pristine TiN(100) compared to amorphous Si3N4 bearing NH2 (4.3 nm⁻²) and NH (4.3 nm⁻²), initial uptake of tricarbonyl(2,3-dimethylbutadiene)ruthenium after the inhibitor acetic acid (100 Pa; a full layer wherever it stays), at 10 Pa precursor by transition-state theory on optB88-vdW//r²SCAN+rVV10 (no better than guessing on published processes) (remark: r2SCAN+rVV10 missed its lab check on sticking probabilities; first steps on ideal surfaces, not a film's selectivity; one patch of a glass that a learned potential made; the slab has a lower form; this approach missed its lab check on selectivity; uptake on Si3N4 may be too low; uptake on TiN(100) may be too low) -> base-10 logarithm of the TiN(100)-to-Si3N4 uptake rate ratio at 150 °C -22.2, base-10 logarithm of the TiN(100)-to-Si3N4 uptake rate ratio at 250 °C -17.8, base-10 logarithm of the TiN(100)-to-Si3N4 uptake rate ratio at 350 °C -14.1